crystal & case & theory & remark & result \\
\hline
H_i point defect near the interface of a-HfO2 on a-SiO2 & 4.0 Å from interface 2 in a-SiO2, bonded to 1 O for q = +1 and to 1 Si for q = -1 & TASK & one site in one model; includes a wider rearrangement of the stack; its depth differs with its charge; the same calculation in HSE06 missed its lab check & (+1/-1) charge transition level above the a-HfO2 VBM 3.10 eV \\
oxygen vacancy (V_O) close to the interface between amorphous HfO2 and amorphous Al2O3 & 3.1 Å from interface 2 in a-Al2O3, coordinated by 3 Al & TASK & one site in one model; a metastable level in HSE06; the same calculation in HSE06 missed its lab check & (+1/0) charge transition level above the a-HfO2 VBM 3.36 eV \\